With ωB97M-V//r2SCAN+rVV10, we obtain for clean In0.5Ga0.5As(110) with adsorbed SiH2Cl2 (coverage 0.69 per nm², intact) (remark: the same calculation in r2SCAN+rVV10 missed its lab check; the alloy is an ordered stand-in; at best metastable, as a reacted form is lower in r2SCAN+rVV10) an adsorption energy (negative if bound) of -0.65 eV.
With GGA-PBEsol, we obtain for Ba-substituted perovskite SrTiO3 (4 Ba on Sr sites per 8 formula units) (one quasi-random cell, (110) film at +2% biaxial strain, space group Cc, pseudocubic axes a ≤ b) (remark: the same calculation in r2SCAN+rVV10 missed its lab check; for one orientation of the dopants; the cell is polar, so this may be a frozen ferroelectric's response; r2SCAN+rVV10 missed a lab check of how strain shifts anatase's soft mode; omits the quantum motion that keeps real SrTiO3 non-polar) a soft-mode frequency along a of 127 cm-1, a soft-mode frequency along b of 127 cm-1, a soft-mode frequency along c of 80 cm-1, a soft-mode share of the ionic permittivity along a of 0.14, a soft-mode share of the ionic permittivity along b of 0.14 and a soft-mode share of the ionic permittivity along c of 0.14.